Simulation summary

Compound  Space group  System  Functional  Formation energy per atom [eV atom⁻¹]  expt.
WTeSe  C2/m  -  r2SCAN+rVV10  -0.35  -
Zn₁₆Ti₁₆O₄₇Se  P1  -  r2SCANh  -2.60  -
ZrPtGe  Pnma  -  r²SCAN  -1.06  -
chalcopyrite zinc germanium phosphide  I4̄2d  -  r2SCANh  -0.30  formation enthalpy = -96.7 kJ/mol, or -0.251 eV/atom
PrMg₄Pd₂  P4₂/mnm  -  r²SCAN  -0.51  -
InTaO3  R-3  -  r2SCAN+rVV10  -2.45  -
La₇LuNb₂₄O₇₂  P1  spin-paired calculation  r²SCAN  -3.11  -
ZnHfF6  R-3  -  r²SCAN  -3.51  -
Mn₃InC  Pm3̄m  -  r²SCAN  -0.11  -
Cd₁₅PdO₈Te₈  C2  -  r²SCAN  -0.73  -
MgSn₂O₃  Pnma  -  HSE06  -1.68  -
chromium selenide bromide (CrSeBr)  Pmmn  -  r2SCAN+rVV10  -0.94  -
ordered Mg₀.₄Hg₀.₆Se  I4̄m2  -  r²SCAN  -0.73  -
Rb2PdSe2  Immm  -  r²SCAN  -1.05  -
Sr₄Zr₃O₁₀  Pbca  -  r²SCAN  -3.52  -
Sc24In7GaS48  R3  -  r2SCANh  -1.83  -
GeSe15O32  Cm  -  HSE06+D3  -0.69  -
Ni₂BiS  Pmma  -  r²SCAN  -0.24  -
TiSn₂  Fddd  -  r2SCAN+rVV10  -0.26  -
ThCCl  C2/m  -  r2SCAN+rVV10  -1.49  -
ordered Mg₀.₈Hg₀.₂S  I4/m  -  r²SCAN  -1.32  -
Zr₈N₅  C2/m  -  r²SCAN  -1.52  -
Tl24Mg3ZnCl32  Pm-3m  -  HSEsol  -1.18  -
ZnAl₂SnN₄  I4̄2m  -  r²SCAN  -0.83  -